Computed values

According to r²SCAN, glassy Se<sub>0.48</sub>Ge<sub>0.31</sub>Ga<sub>0.11</sub>Te<sub>0.1</sub> (remark: a learned potential made the glass) has an ε<sub>s</sub> of 15.470.
At the r²SCAN level, amorphous Hf88Ta12 oxide (remark: a learned potential made the glass) shows an ε<sub>s</sub> of 20.105.
According to r²SCAN, glassy In<sub>0.66</sub>Mg<sub>0.29</sub>Ge<sub>0.05</sub>O<sub>1.38</sub> (remark: a learned potential made the glass) has an ε<sub>s</sub> of 13.781.
At the r²SCAN level, glassy Sn<sub>0.52</sub>Zn<sub>0.48</sub>O<sub>x</sub> (remark: a learned potential made the glass) shows an ε<sub>s</sub> of 14.042.
At the r²SCAN level, amorphous Ti49Nb30Si14W7 oxide (remark: a learned potential made the glass) shows an ε<sub>s</sub> of 19.691.
According to r²SCAN, amorphous 52.4HfO2·20Al2O3·17.9Y2O3·9.7ZrO2 (remark: a learned potential made the glass) has an ε<sub>s</sub> of 15.564.
At the r²SCAN level, glassy silicon calcium oxynitride (Ca/(Si+Ca) = 0.39, N/(N+O) = 0.09) (remark: a learned potential made the glass) shows an ε<sub>s</sub> of 7.778.
At the r²SCAN level, glassy Se<sub>0.55</sub>As<sub>0.45</sub> (remark: a learned potential made the glass) shows an ε<sub>s</sub> of 11.758.
At the r²SCAN level, amorphous Hf65Si19Ba16 oxide (remark: a learned potential made the glass) shows an ε<sub>s</sub> of 13.831.
At the r²SCAN level, glassy Te<sub>0.36</sub>Ge<sub>0.34</sub>Si<sub>0.3</sub> (remark: a learned potential made the glass) shows an ε<sub>s</sub> of 19.624.
At the r²SCAN level, amorphous Ga61Sn29Hf10 oxide (remark: a learned potential made the glass) shows an ε<sub>s</sub> of 12.876.
According to r²SCAN, glassy Hf<sub>0.77</sub>Ge<sub>0.09</sub>Ta<sub>0.09</sub>Si<sub>0.05</sub>O<sub>2.04</sub> (remark: a learned potential made the glass) has an ε<sub>s</sub> of 17.393.
According to r²SCAN, glassy InSnO<sub>x</sub> (In:Sn = 86:14) (remark: a learned potential made the glass) has an ε<sub>s</sub> of 16.591.
According to r²SCAN, glassy Sn<sub>0.77</sub>Mg<sub>0.16</sub>Zn<sub>0.07</sub>O<sub>1.77</sub> (remark: a learned potential made the glass) has an ε<sub>s</sub> of 14.624.
According to r²SCAN, amorphous Al82Hf18 oxynitride with 36% N (remark: a learned potential made the glass) has an ε<sub>s</sub> of 11.278.
According to r²SCAN, glassy Se-Si (40 at.% Si, balance Se) (remark: a learned potential made the glass) has an ε<sub>s</sub> of 6.628.
According to r²SCAN, glassy Hf<sub>0.48</sub>Al<sub>0.4</sub>La<sub>0.12</sub>O<sub>1.74</sub> (remark: a learned potential made the glass) has an ε<sub>s</sub> of 16.094.
According to r²SCAN, glassy silicon boron oxynitride (B/(Si+B) = 0.22, N/(N+O) = 0.53) (remark: a learned potential made the glass) has an ε<sub>s</sub> of 5.681.
At the r²SCAN level, glassy silicon calcium magnesium oxynitride (Ca/(Si+Ca+Mg) = 0.29, Mg/(Si+Ca+Mg) = 0.11, N/(N+O) = 0.53) (remark: a learned potential made the glass) shows an ε<sub>s</sub> of 10.112.
According to r²SCAN, glassy Si<sub>0.63</sub>Y<sub>0.37</sub>O<sub>1.81</sub> (remark: a learned potential made the glass) has an ε<sub>s</sub> of 8.426.
According to r²SCAN, glassy Hf<sub>0.57</sub>Zr<sub>0.23</sub>Ta<sub>0.15</sub>Si<sub>0.05</sub>O<sub>2.08</sub> (remark: a learned potential made the glass) has an ε<sub>s</sub> of 20.017.
According to r²SCAN, amorphous In56Al23Sn14Zn7 oxide (remark: a learned potential made the glass) has an ε<sub>s</sub> of 14.374.
According to r²SCAN, glassy Zr<sub>0.57</sub>Hf<sub>0.31</sub>Sr<sub>0.12</sub>O<sub>1.88</sub> (remark: a learned potential made the glass) has an ε<sub>s</sub> of 20.077.
At the r²SCAN level, glassy Zn<sub>0.79</sub>Ga<sub>0.15</sub>W<sub>0.06</sub>O<sub>1.2</sub> (remark: a learned potential made the glass) shows an ε<sub>s</sub> of 13.416.